Relaxed structures from a DFT study of In on Al's site at the Al core of the 90° Shockley partial in AlAs (F-43m)

They can include metastable forms and reference structures, such as a clean host or a free molecule. Learned potentials proposed many of the starting structures, and made any amorphous part.

The defect in the dipole's cell (Al287As288In), relaxed in r2SCAN:
576
Lattice="19.6482 -19.728 0.0167 22.0094 19.728 -0.0284 0 0 16.0645" pbc="T T T"
Al 22.731 -16.024 0.011
As 15.68 -13.556 0.01
Al 18.009 -12.735 0.009
As 10.991 -10.262 0.023
As 17.98 -10.272 0.006
Al 20.303 -9.45 0.004
As 20.342 -6.988 0.004
As 27.229 -7.002 0
Al 22.661 -6.161 0.001
Al 29.538 -6.217 0.021
Al 8.612 -6.124 0.018
As 8.519 -3.668 0.018
As 22.796 -3.696 -0.002
As 29.605 -3.748 0.017
Al 3.813 -2.862 0.009
Al 18.215 -2.87 -0.002
As 18.591 -0.428 -0.006
Al 1.097 0.416 0.013
Al 7.894 0.398 0.034
As 35.473 2.834 0.009
As 21.202 2.876 -0.007
Al 23.528 3.716 -0.007
Al 37.799 3.71 -0.015
Al 16.701 3.768 -0.005
As 30.654 6.121 0.039
As 16.765 6.21 0.004
As 23.639 6.174 -0.001
Al 19.058 7.01 -0.001
Al 25.967 6.992 0.005
Al 32.991 6.977 0.004
As 12.153 9.423 -0.013
As 19.072 9.461 0.006
As 26.001 9.455 0.001
Al 14.457 10.214 0.027
Al 21.371 10.287 -0.003
Al 28.328 10.282 0.012
As 21.325 12.746 -0.008
As 28.3 12.747 -0.005
Al 16.719 13.481 -0.003
Al 23.632 13.57 -0.011
As 23.511 16.028 -0.024
Al 18.883 16.829 -0.023
As 3.433 -0.416 0.071
Al 30.637 3.639 0.099
As 14.429 12.662 0.073
Al 31.921 -3.02 0.23
In 13.836 0.545 0.208
As 32.477 -0.611 0.744
Al 11.5 0.6 1.444
As 34.778 -0.617 1.75
As 12.266 -3.575 1.865
As 28.855 -0.473 1.942
Al 24.38 0.43 1.933
As 10.967 2.959 1.927
As 16.975 -16.843 2.013
Al 19.291 -16.015 2.017
As 19.175 -13.559 2.015
As 26.064 -13.526 1.989
Al 14.48 -12.758 2.019
Al 21.487 -12.737 2.013
As 14.477 -10.277 2.014
As 21.453 -10.278 2.009
As 28.337 -10.277 1.995
Al 30.651 -9.525 2.008
Al 9.83 -9.396 2.035
Al 16.816 -9.45 2.016
Al 23.759 -9.45 2.009
As 30.642 -7.089 2.014
As 16.86 -6.982 2.02
As 23.791 -6.992 2.007
As 9.843 -6.904 2.024
Al 19.196 -6.16 2.013
Al 26.099 -6.186 2.005
Al 12.195 -6.06 1.955
As 5.029 -3.67 2.026
As 19.334 -3.697 2.017
As 26.199 -3.722 1.999
Al 35.149 -3.05 2.018
Al 21.674 -2.859 2.002
Al 28.504 -2.933 2.016
Al 14.722 -2.841 2.003
As 22.033 -0.409 1.986
Al 17.559 0.407 2.036
Al 39.318 0.433 1.969
As 4.224 2.869 1.999
As 17.772 2.869 2.003
As 24.7 2.88 1.991
Al 34.198 3.59 2.021
Al 20.073 3.704 2.006
Al 27.063 3.685 2.002
Al 6.487 3.755 1.963
Al 13.245 3.81 1.966
As 34.15 6.086 2.003
As 13.291 6.244 2.009
As 20.182 6.165 2.008
As 27.144 6.154 2.009
Al 8.713 7.01 1.956
Al 15.605 6.986 2.011
Al 22.489 7.001 2.008
As 15.613 9.431 2.031
As 22.523 9.463 2.007
As 29.517 9.452 2.022
Al 17.908 10.252 2.015
Al 24.84 10.291 2.008
As 17.867 12.707 2.016
As 24.81 12.756 2.001
Al 20.156 13.547 2.002
Al 27.132 13.595 2.005
As 20.036 16.006 1.987
Al 22.324 16.849 1.983
As 21.985 19.303 1.985
Al 32.933 -6.311 2.123
Al 7.356 -2.791 2.059
As 15.322 -0.478 2.14
Al 4.636 0.423 2.058
Al 29.488 6.967 2.05
As 7.014 -0.344 2.185
As 31.767 2.785 2.154
As 32.891 -3.873 2.265
Al 31.083 0.415 2.477
As 11.799 -0.396 3.712
Al 11.199 -2.771 3.933
As 38.112 -0.424 3.918
Al 27.707 0.419 3.897
Al 35.736 0.419 3.887
As 20.441 -16.853 4.023
Al 22.743 -16.025 4.027
As 15.678 -13.565 4.022
As 22.63 -13.569 4.02
Al 18.007 -12.742 4.021
Al 24.928 -12.744 4.014
As 10.992 -10.274 4.035
As 17.983 -10.281 4.019
As 24.885 -10.292 4.014
Al 20.304 -9.457 4.017
Al 27.188 -9.497 4.007
Al 13.318 -9.401 4.015
As 27.186 -7.056 4.013
As 20.346 -6.996 4.015
As 13.34 -6.913 3.995
Al 29.5 -6.341 4.022
Al 22.661 -6.163 4.013
Al 15.705 -6.141 4.034
Al 8.685 -6.007 4.035
As 29.493 -3.919 4.007
As 36.282 -3.774 4.048
As 15.815 -3.683 4.05
As 22.791 -3.703 4.008
As 8.711 -3.491 4.04
Al 3.792 -2.873 4.025
Al 18.19 -2.852 4.022
Al 25.107 -2.878 4.003
As 3.438 -0.422 4.019
As 25.409 -0.422 3.975
Al 1.12 0.422 3.999
Al 14.109 0.385 4.048
Al 20.934 0.421 4.03
As 28.217 2.843 4.032
As 14.326 2.86 3.956
As 21.216 2.876 4.011
As 35.451 2.861 4.008
As 7.561 3.014 3.997
Al 16.625 3.684 4.003
Al 23.542 3.713 4.003
Al 37.795 3.702 3.986
Al 9.859 3.793 3.96
As 16.722 6.145 4.017
As 9.855 6.237 3.962
As 23.653 6.177 4.011
Al 12.153 7.023 4.01
Al 19.025 6.97 4.014
Al 25.98 7.005 4.014
Al 32.992 6.965 4.019
As 19.054 9.428 4.018
As 12.147 9.459 4.018
As 26.025 9.476 4.012
Al 14.464 10.206 4.046
Al 21.355 10.268 4.015
Al 28.355 10.323 4.022
As 21.315 12.729 4.009
As 28.361 12.81 4.008
Al 16.721 13.496 4.033
Al 23.621 13.558 4.005
As 23.496 16.016 3.993
Al 18.879 16.85 3.985
As 18.599 -0.41 4.082
As 30.65 6.113 4.082
As 14.447 12.642 4.09
Al 30.623 3.631 4.15
Al 31.703 -3.046 4.268
Al 8.042 0.615 4.276
As 31.192 -0.625 4.802
Al 10.358 0.605 5.401
As 28.881 -0.618 5.778
As 34.806 -0.481 5.927
Al 39.298 0.421 5.936
As 10.979 2.939 5.939
As 16.956 -16.853 6.024
Al 19.279 -16.027 6.03
As 19.166 -13.568 6.031
As 26.061 -13.525 6.037
Al 14.515 -12.721 6.031
Al 21.48 -12.747 6.03
As 14.494 -10.253 6.019
As 21.445 -10.287 6.027
As 28.337 -10.275 6.018
Al 23.751 -9.461 6.02
Al 30.646 -9.502 6.044
Al 9.831 -9.399 6.043
Al 16.832 -9.448 6.028
As 16.878 -6.991 6.025
As 23.776 -7.006 6.022
As 9.843 -6.908 6.039
Al 19.209 -6.163 6.023
Al 26.085 -6.216 6.023
Al 12.193 -6.062 6.023
As 26.16 -3.763 6.02
As 5.007 -3.7 6.024
As 19.347 -3.705 6.017
As 12.252 -3.575 6.026
Al 28.467 -3.038 6.003
Al 21.684 -2.866 6.019
Al 35.125 -2.946 6.037
Al 7.321 -2.808 6.032
As 22.054 -0.42 6.027
Al 24.366 0.441 6.004
As 4.215 2.875 6.025
As 17.747 2.864 6.016
As 24.685 2.89 6.018
Al 13.269 3.724 5.974
Al 20.063 3.693 6.013
Al 27.036 3.709 6.018
Al 6.488 3.754 6.032
As 13.291 6.178 5.998
As 20.174 6.156 6.021
As 27.135 6.171 6.029
As 34.197 6.163 6.026
Al 8.714 7.008 5.982
Al 15.594 6.968 6.028
Al 22.485 6.99 6.018
As 22.519 9.452 6.02
As 29.512 9.467 6.036
Al 17.907 10.235 6.027
Al 24.836 10.278 6.02
As 17.876 12.687 6.028
As 24.8 12.74 6.012
Al 20.158 13.551 6.015
Al 27.12 13.573 6.011
As 20.036 16.015 5.997
Al 22.326 16.856 5.999
As 22 19.315 5.974
As 30.64 -7.063 6.053
Al 32.942 -6.302 6.11
Al 14.67 -2.799 6.063
As 6.746 -0.41 6.107
Al 4.473 0.413 6.064
Al 17.384 0.415 6.068
Al 34.275 3.7 6.051
Al 29.477 6.989 6.066
As 15.609 9.416 6.051
As 32.908 -3.86 6.197
As 14.996 -0.352 6.194
As 31.944 2.836 6.174
Al 32.594 0.457 6.489
As 10.219 -0.405 7.694
Al 10.839 -2.785 7.939
Al 27.95 0.423 7.914
Al 35.96 0.399 7.887
As 20.431 -16.855 8.041
Al 22.732 -16.024 8.044
As 15.68 -13.557 8.042
As 22.631 -13.563 8.039
Al 18.01 -12.739 8.042
Al 24.921 -12.702 8.031
As 17.983 -10.278 8.039
As 24.897 -10.252 8.031
Al 20.305 -9.453 8.036
Al 27.207 -9.457 8.025
Al 13.328 -9.426 8.032
As 13.37 -6.954 8.01
As 20.346 -6.991 8.035
As 27.229 -7.001 8.033
Al 15.723 -6.153 8.03
Al 22.664 -6.163 8.033
As 36.276 -3.799 8.025
As 15.86 -3.698 8.024
As 22.8 -3.698 8.029
As 29.604 -3.746 8.049
Al 3.813 -2.862 8.042
Al 18.219 -2.871 8.029
Al 25.12 -2.865 8.022
As 18.594 -0.429 8.02
As 25.572 -0.418 7.951
As 38.261 -0.435 7.974
Al 1.098 0.416 8.046
Al 20.91 0.423 8.01
As 35.472 2.833 8.042
As 7.628 2.879 8.011
As 21.202 2.876 8.025
As 28.248 2.863 8.004
As 14.404 3.014 8.01
Al 23.529 3.716 8.024
Al 37.799 3.709 8.017
Al 9.883 3.767 7.954
Al 16.689 3.754 8.027
As 9.853 6.211 7.982
As 16.755 6.197 8.037
As 23.638 6.174 8.031
Al 12.161 6.98 8.007
Al 19.051 7.001 8.032
Al 25.967 6.992 8.037
Al 32.991 6.977 8.037
As 12.154 9.421 8.019
As 19.068 9.453 8.038
As 26.001 9.455 8.033
Al 21.367 10.283 8.029
Al 28.328 10.283 8.045
As 21.323 12.743 8.025
As 28.3 12.748 8.027
Al 16.719 13.48 8.03
Al 23.631 13.568 8.021
As 23.511 16.027 8.008
Al 18.882 16.828 8.009
As 10.991 -10.263 8.055
Al 29.536 -6.215 8.053
Al 8.612 -6.122 8.05
As 8.518 -3.667 8.051
As 3.434 -0.416 8.104
Al 7.927 0.403 8.075
Al 30.637 3.639 8.132
As 30.654 6.121 8.071
Al 14.456 10.214 8.059
As 14.429 12.661 8.106
Al 31.921 -3.02 8.262
Al 13.977 0.613 8.279
As 32.476 -0.611 8.776
Al 11.653 0.608 9.4
As 34.778 -0.617 9.782
As 12.264 -3.574 9.892
As 16.975 -16.843 10.045
Al 19.29 -16.016 10.05
As 19.174 -13.56 10.048
As 26.064 -13.526 10.022
Al 21.486 -12.738 10.045
As 14.477 -10.278 10.046
As 21.453 -10.279 10.043
As 28.336 -10.277 10.027
Al 16.818 -9.455 10.046
Al 30.649 -9.521 10.036
Al 23.759 -9.45 10.042
As 30.641 -7.087 10.045
As 16.864 -6.989 10.046
As 23.791 -6.992 10.04
Al 19.2 -6.164 10.043
Al 26.099 -6.186 10.038
Al 12.196 -6.058 9.986
As 19.34 -3.701 10.046
As 26.199 -3.722 10.032
Al 35.149 -3.05 10.05
Al 21.678 -2.861 10.033
Al 28.504 -2.932 10.049
Al 14.711 -2.822 10.012
As 28.855 -0.472 9.975
As 22.039 -0.411 10.011
Al 24.385 0.43 9.963
Al 39.317 0.433 10
As 4.226 2.87 10.031
As 10.971 2.935 9.954
As 17.773 2.868 10.035
As 24.701 2.88 10.022
Al 20.074 3.704 10.038
Al 27.065 3.686 10.034
Al 6.49 3.754 9.995
Al 13.238 3.795 9.999
As 34.15 6.086 10.035
As 13.296 6.232 10.033
As 20.181 6.164 10.04
As 27.145 6.154 10.041
Al 8.713 7.01 9.988
Al 15.605 6.986 10.045
Al 22.489 7.001 10.04
As 22.523 9.463 10.039
Al 17.908 10.251 10.047
Al 24.84 10.292 10.04
As 17.867 12.706 10.048
As 24.811 12.756 10.033
Al 20.156 13.546 10.034
Al 27.132 13.596 10.037
As 20.036 16.006 10.019
Al 22.323 16.849 10.015
As 21.983 19.303 10.015
Al 14.48 -12.759 10.052
Al 9.831 -9.395 10.067
As 9.844 -6.903 10.056
As 5.031 -3.668 10.059
Al 7.358 -2.789 10.093
As 15.284 -0.428 10.07
Al 4.641 0.424 10.088
Al 17.558 0.407 10.057
Al 34.198 3.59 10.053
Al 29.489 6.967 10.083
As 15.612 9.43 10.063
As 29.517 9.452 10.054
Al 32.933 -6.31 10.154
As 7.021 -0.342 10.215
As 31.767 2.785 10.187
As 32.89 -3.872 10.298
Al 31.083 0.415 10.511
As 11.797 -0.383 11.717
Al 27.707 0.419 11.93
Al 35.737 0.419 11.919
Al 24.928 -12.744 12.046
As 24.885 -10.292 12.047
Al 20.304 -9.457 12.05
Al 27.188 -9.497 12.039
Al 13.318 -9.399 12.047
As 27.186 -7.056 12.046
As 20.346 -6.996 12.048
As 13.341 -6.91 12.026
Al 22.661 -6.163 12.046
Al 15.706 -6.137 12.049
As 29.492 -3.919 12.04
As 15.818 -3.678 12.05
As 22.791 -3.703 12.041
Al 18.196 -2.857 12.049
Al 25.107 -2.878 12.036
Al 11.207 -2.756 11.961
As 3.434 -0.422 12.045
As 25.408 -0.421 12.008
As 38.112 -0.424 11.95
Al 1.118 0.422 12.028
Al 14.106 0.387 12.035
Al 20.94 0.421 12.05
As 14.327 2.863 11.991
As 21.218 2.876 12.041
As 35.451 2.861 12.041
As 7.566 3.014 12.029
Al 16.625 3.685 12.035
Al 23.543 3.713 12.034
Al 37.795 3.702 12.019
Al 9.868 3.784 11.984
As 9.857 6.231 11.99
As 23.653 6.177 12.042
Al 12.151 7.028 12.028
Al 19.026 6.971 12.047
Al 25.981 7.005 12.046
As 19.055 9.429 12.05
As 12.147 9.463 12.043
As 26.025 9.477 12.044
Al 21.355 10.268 12.047
As 21.315 12.729 12.041
As 28.362 12.811 12.04
Al 23.621 13.558 12.038
As 23.496 16.016 12.025
Al 18.879 16.85 12.017
As 20.441 -16.853 12.055
Al 22.743 -16.024 12.058
As 15.678 -13.565 12.055
As 22.629 -13.568 12.053
Al 18.007 -12.741 12.054
As 10.993 -10.272 12.067
As 17.982 -10.28 12.052
Al 29.5 -6.341 12.054
Al 8.687 -6.003 12.067
As 36.282 -3.774 12.08
As 8.717 -3.488 12.072
Al 3.792 -2.873 12.057
As 18.607 -0.415 12.095
As 28.217 2.843 12.065
As 16.724 6.145 12.05
As 30.65 6.113 12.114
Al 32.992 6.965 12.051
Al 14.464 10.207 12.077
Al 28.356 10.325 12.053
As 14.447 12.643 12.122
Al 16.721 13.497 12.064
Al 30.624 3.632 12.183
Al 31.703 -3.046 12.301
Al 8.044 0.615 12.308
As 31.191 -0.625 12.835
Al 10.366 0.61 13.423
As 28.88 -0.618 13.811
As 28.338 -10.277 14.049
Al 28.467 -3.039 14.037
As 34.806 -0.481 13.959
Al 24.362 0.442 14.036
Al 39.299 0.421 13.968
As 10.987 2.941 13.971
As 17.753 2.867 14.047
Al 20.066 3.695 14.045
Al 13.27 3.754 13.998
As 13.286 6.203 14.018
Al 8.716 7.005 14.01
Al 22.487 6.991 14.049
As 24.801 12.74 14.044
Al 20.158 13.553 14.047
Al 27.121 13.572 14.042
As 20.036 16.016 14.029
Al 22.326 16.857 14.031
As 22.001 19.315 14.005
As 16.956 -16.852 14.057
Al 19.279 -16.026 14.062
As 19.166 -13.567 14.064
As 26.062 -13.525 14.068
Al 14.515 -12.72 14.063
Al 21.48 -12.746 14.062
As 14.493 -10.25 14.051
As 21.444 -10.286 14.06
Al 23.751 -9.46 14.053
Al 30.647 -9.504 14.074
Al 9.832 -9.398 14.075
Al 16.83 -9.441 14.058
As 30.64 -7.064 14.084
As 16.872 -6.981 14.052
As 23.775 -7.005 14.056
As 9.844 -6.907 14.071
Al 32.942 -6.302 14.142
Al 19.206 -6.161 14.055
Al 26.084 -6.216 14.056
Al 12.193 -6.057 14.055
As 26.159 -3.762 14.053
As 5.006 -3.701 14.056
As 19.345 -3.703 14.05
As 12.256 -3.567 14.056
Al 21.682 -2.865 14.051
Al 35.125 -2.946 14.069
Al 7.321 -2.809 14.062
Al 14.684 -2.82 14.072
As 6.733 -0.413 14.125
As 15.07 -0.397 14.117
As 22.047 -0.417 14.058
Al 4.463 0.414 14.091
Al 17.419 0.416 14.087
As 4.214 2.875 14.056
As 24.684 2.89 14.051
Al 27.035 3.709 14.051
Al 34.275 3.7 14.084
Al 6.487 3.754 14.061
As 20.177 6.158 14.053
As 27.135 6.172 14.061
As 34.198 6.164 14.058
Al 15.595 6.973 14.06
Al 29.477 6.989 14.098
As 15.61 9.421 14.082
As 22.52 9.453 14.052
As 29.513 9.468 14.068
Al 17.909 10.238 14.059
Al 24.837 10.279 14.051
As 17.877 12.689 14.06
As 32.908 -3.861 14.229
As 31.944 2.836 14.206
Al 32.595 0.457 14.521
As 10.179 -0.412 15.724
Al 27.946 0.423 15.947
Al 35.961 0.399 15.919
As 13.37 -6.951 16.042
Al 10.842 -2.787 15.976
As 25.567 -0.417 15.984
As 38.262 -0.435 16.007
Al 20.908 0.424 16.047
As 7.623 2.876 16.042
As 28.247 2.863 16.037
As 14.409 3.103 16.03
Al 9.877 3.767 15.978
As 9.853 6.21 16.014
Al 12.16 6.983 16.039
As 20.431 -16.855 16.073
As 22.632 -13.562 16.071
Al 24.922 -12.702 16.062
As 24.898 -10.252 16.063
Al 27.208 -9.458 16.056
Al 13.327 -9.424 16.064
Al 15.722 -6.15 16.063
As 36.276 -3.798 16.057
As 15.856 -3.695 16.058
Al 25.118 -2.864 16.055
